Computed values

| crystal | symmetry | case | method | result |
|---|---|---|---|---|
| NbNiCuAl | P6₃mc, hexagonal | - | HISS | density of states within about 0.2 eV of the Fermi level 0.300 states/eV per atom |
| CoNi₂Ga | P4/mmm, tetragonal | uniaxial strain ε = -1% along [001] | OFR2 | density of states within about 0.2 eV of the Fermi level 0.819 states/eV per atom; mean Fermi velocity 2.201 10⁵ m/s; spin polarisation near the Fermi level -73.93 %; largest spin moment on one atom 1.548 μB; energy relative to the unstrained cell 0.193 meV/atom; uniaxial stress, positive in tension -1.068 GPa |
| LaScNi₂ | Amm2, orthorhombic | - | r²SCAN | density of states within about 0.2 eV of the Fermi level 0.692 states/eV per atom; mean Fermi velocity 3.500 10⁵ m/s; Drude plasma energy (mean over directions) 3.683 eV; resistivity times mean free path, ρλ (mean over directions) 14.98 10⁻¹⁶ Ω m² |
| Ga₂NP | R3m, rhombohedral | uniaxial strain ε = -1% along [11̄00] | TASK | density of states within about 0.2 eV of the Fermi level 0.043 states/eV per atom |
| Nb₂VMo | Fm3̄m, cubic | - | HSE06 | density of states within about 0.2 eV of the Fermi level 1.049 states/eV per atom; mean Fermi velocity 5.935 10⁵ m/s; elastic constant C11 279.5 GPa; elastic constant C12 173.3 GPa; elastic constant C44 -40.90 GPa |
| TiGe | P213 | - | r²SCAN | density of states within about 0.2 eV of the Fermi level 0.888 states/eV per atom |
| ZrVZn | P4/nmm, tetragonal | 2.5 GPa | WC | density of states within about 0.2 eV of the Fermi level 0.973 states/eV per atom |
| Hf₂Ti₂CN₃ | Pmmm, orthorhombic | - | rev-vdW-DF2 | density of states within about 0.2 eV of the Fermi level 0.349 states/eV per atom |
| Zr₄Au | I4/mmm, tetragonal | - | BLYP | density of states within about 0.2 eV of the Fermi level 1.000 states/eV per atom |
| Ru₂Ni₃Ag | P4/mmm, tetragonal | same cell size and shape as Fe₂Ni₃Ag | WC | density of states within about 0.2 eV of the Fermi level 1.226 states/eV per atom |
| Ge2S3Te | P3m1 | - | LDA | density of states within about 0.2 eV of the Fermi level 0.388 states/eV per atom |
| LiZrBi | P4/nmm, tetragonal | - | PBEsol | density of states within about 0.2 eV of the Fermi level 0.965 states/eV per atom; elastic constant C11 33.79 GPa; elastic constant C12 31.17 GPa; elastic constant C13 17.99 GPa; elastic constant C33 78.91 GPa; elastic constant C44 0.31 GPa |
| TaPd2 | Immm | - | r²SCAN | density of states within about 0.2 eV of the Fermi level 0.557 states/eV per atom; mean Fermi velocity 5.416 10⁵ m/s |
| TiVNi2Si4 | P4/mmm | - | TASK | density of states within about 0.2 eV of the Fermi level 0.435 states/eV per atom; spin polarisation near the Fermi level 9.01 %; largest spin moment on one atom 1.298 μB |
| HfTi2Ru | P4/mmm | - | HSE06 | density of states within about 0.2 eV of the Fermi level 0.821 states/eV per atom; mean Fermi velocity 3.550 10⁵ m/s |
| LaIr2B2N | I4/mmm | +1.6% uniaxial strain along [001], other dimensions held | LDA | density of states within about 0.2 eV of the Fermi level 0.204 states/eV per atom; energy relative to the unstrained cell 3.572 meV/atom; uniaxial stress, positive in tension 5.896 GPa |
| Au₃Cu₅ | Cmmm, orthorhombic | 6 GPa | WC | density of states within about 0.2 eV of the Fermi level 0.287 states/eV per atom |
| Zr₃STe₅ | P3m1, trigonal | - | HISS | density of states within about 0.2 eV of the Fermi level 0.092 states/eV per atom |
| BaNi | P6₃/mmc, hexagonal | - | PBEsol | density of states within about 0.2 eV of the Fermi level 0.775 states/eV per atom; shear modulus (Hill average) 14.63 GPa; Young's modulus (Hill average) 39.28 GPa; elastic constant C11 57.09 GPa; elastic constant C12 33.88 GPa; elastic constant C13 24.25 GPa |
| Ti₃O | R3̄c, rhombohedral | - | LDA | density of states within about 0.2 eV of the Fermi level 0.562 states/eV per atom |
| Hf₂CSe | R3m, rhombohedral | - | AM05 | density of states within about 0.2 eV of the Fermi level 0.115 states/eV per atom |
| MoSi | P2₁3, cubic | - | r²SCAN | density of states within about 0.2 eV of the Fermi level 0.632 states/eV per atom |
| MnOsAl | P4/nmm, tetragonal | - | HSE06 | density of states within about 0.2 eV of the Fermi level 0.410 states/eV per atom |
| Nb₄GaC₂P | P6̄m2, hexagonal | - | TM | density of states within about 0.2 eV of the Fermi level 0.372 states/eV per atom |